## MoS2, primary knock-on molybdenum atom, 2H polytype, bonded to 6 S, 150-atom cell at 0 K, at r2SCAN+rVV10's lattice, kicked along [-1 0.52 0.48 0.11], 36° from pointing at a bonded neighbour, on a line that passes 0.9 Å from the Mo atom 3.0 Å ahead, one trajectory after a recoil of 32.6 eV
r2SCAN molecular dynamics results
kinetic energy of the struck atom (at 767.86 fs): 0.12 eV

## cubic GaSb in F-43m, primary knock-on antimony atom, bonded to 4 Ga, 144-atom cell at 0 K, kicked along [1 0.08 0.09], 55° from pointing at a bonded neighbour, on a line that passes 1.6 Å from the Ga atom 4.8 Å ahead, one trajectory after a recoil of 13.1 eV
r2SCAN molecular dynamics results
kinetic energy of the struck atom (at 866.12 fs): 0.08 eV
kinetic energy of the struck atom (at 1293.57 fs): 0.17 eV
kinetic energy of the struck atom (at 1938.57 fs): 0.04 eV